DFT results

r2SCAN+rVV10 run on one Ni atom on free-standing monolayer 1T-ZrS2 with two S vacancies, one in each face and as close as they can be, at the transition state for passing through (remark: the spin state depends on the k-mesh) finished: Hirshfeld-partitioned spin magnetization on Ni = 0.00 μB, total spin magnetic moment = 2 μB